OFR2 run on ZrGe (Cmcm), +3% biaxial strain in the (001) plane finished: electronic DOS in a window of about ±0.2 eV centered on the Fermi energy = 0.364 states/eV per atom, average vF = 4.159 10⁵ m/s, strain energy = 19.82 meV atom⁻¹, average of the two in-plane principal stresses (tension taken as positive) = 6.082 GPa
r2SCAN+SOC run on orthorhombic Hf2InGa (Amm2, No. 38) finished: electronic DOS in a window of about ±0.2 eV centered on the Fermi energy = 0.522 states/eV per atom, average vF = 5.898 10⁵ m/s
HLE17 run on cubic MnFe2Ga (Fm-3m, No. 225) (remark: not the ground state) finished: electronic DOS in a window of about ±0.2 eV centered on the Fermi energy = 1.092 states/eV per atom, average vF = 2.420 10⁵ m/s, spin polarisation in the vicinity of the Fermi level = -68.73 %, maximum atom-resolved spin moment = 3.097 μ_B
r2SCAN meta-GGA run on tetragonal RhCuGa2 (I-4m2, No. 119), constrained to the CoCuGa2 lattice finished: electronic DOS in a window of about ±0.2 eV centered on the Fermi energy = 0.215 states/eV per atom, average vF = 8.718 10⁵ m/s
r2SCAN meta-GGA run on L12 NiAu3 (Pm-3m, No. 221) finished: electronic DOS in a window of about ±0.2 eV centered on the Fermi energy = 0.742 states/eV per atom, Drude plasma energy ħω_p averaged over directions = 5.950 eV, orientationally averaged ρλ figure of merit = 9.308 10⁻¹⁶ Ω m², energy per atom referenced to the P4/mmm structure = 57.49 meV atom⁻¹
rVV10 run on CuSnS3 (R-3), -1.5% uniaxial strain along [0001] finished: electronic DOS in a window of about ±0.2 eV centered on the Fermi energy = 0.813 states/eV per atom, strain energy = 0.452 meV atom⁻¹, σ_uniaxial (tensile > 0) = -0.448 GPa
r2SCAN meta-GGA run on monoclinic AuCuZn4 (C2/m, No. 12) finished: electronic DOS in a window of about ±0.2 eV centered on the Fermi energy = 0.220 states/eV per atom, Drude plasma energy ħω_p averaged over directions = 8.564 eV, orientationally averaged ρλ figure of merit = 9.264 10⁻¹⁶ Ω m²
DFT (PBEsol) run on Y3Sb2S (P-3m1) finished: electronic DOS in a window of about ±0.2 eV centered on the Fermi energy = 0.287 states/eV per atom, modulus of rigidity (Hill average) = 43.88 GPa, Hill-averaged Young's modulus = 110.0 GPa, second-order elastic constant C11 = 125.1 GPa, second-order elastic constant C12 = 38.09 GPa, second-order elastic constant C13 = 56.85 GPa
DFT (PBEsol) run on tetragonal Mg5PdAl (P4/mmm, No. 123) finished: electronic DOS in a window of about ±0.2 eV centered on the Fermi energy = 0.336 states/eV per atom
rVV10 run on Ti3S2Te4 (P3m1) finished: electronic DOS in a window of about ±0.2 eV centered on the Fermi energy = 0.522 states/eV per atom, modulus of rigidity (Hill average) = 18.63 GPa, Hill-averaged Young's modulus = 47.14 GPa, second-order elastic constant C11 = 87.61 GPa, second-order elastic constant C12 = 26.20 GPa, second-order elastic constant C13 = 14.53 GPa
DFT (PBEsol) run on rhombohedral Zr2PdAl3 (R-3m, No. 166), ε = +3% along [1-100], all other strain components zero finished: electronic DOS in a window of about ±0.2 eV centered on the Fermi energy = 1.000 states/eV per atom, strain energy = 10.68 meV atom⁻¹, σ_uniaxial (tensile > 0) = 6.490 GPa
HSE12s run on tetragonal Co4Ga3Ge (P4/mmm, No. 123), -0.5% uniaxial strain parallel to [110] finished: electronic DOS in a window of about ±0.2 eV centered on the Fermi energy = 0.351 states/eV per atom, spin polarisation in the vicinity of the Fermi level = -41.44 %, maximum atom-resolved spin moment = 2.004 μ_B, strain energy = -0.279 meV atom⁻¹, σ_uniaxial (tensile > 0) = -0.035 GPa
r2SCAN meta-GGA run on tetragonal In2Pd3Zn (P4/mmm, No. 123) finished: electronic DOS in a window of about ±0.2 eV centered on the Fermi energy = 0.331 states/eV per atom, Drude plasma energy ħω_p averaged over directions = 7.104 eV, free-carrier plasma energy in the ab plane = 7.331 eV, Drude ħω_p (c-axis component) = 6.626 eV, orientationally averaged ρλ figure of merit = 9.890 10⁻¹⁶ Ω m², resistivity–mean free path product in the basal plane = 9.028 10⁻¹⁶ Ω m²
WC run on tetragonal Mg2Si (P4/nmm, No. 129) finished: electronic DOS in a window of about ±0.2 eV centered on the Fermi energy = 0.289 states/eV per atom
DFT (PBEsol) run on orthorhombic VCrPt4 (Pmmm, No. 47), ε = +3% along [010], all other strain components zero finished: electronic DOS in a window of about ±0.2 eV centered on the Fermi energy = 0.782 states/eV per atom, spin polarisation in the vicinity of the Fermi level = 10.67 %, maximum atom-resolved spin moment = 1.159 μ_B, strain energy = 15.09 meV atom⁻¹, σ_uniaxial (tensile > 0) = 11.03 GPa
HSE12s run on Zr2TiSb (P4/mmm) finished: electronic DOS in a window of about ±0.2 eV centered on the Fermi energy = 0.861 states/eV per atom, average vF = 3.509 10⁵ m/s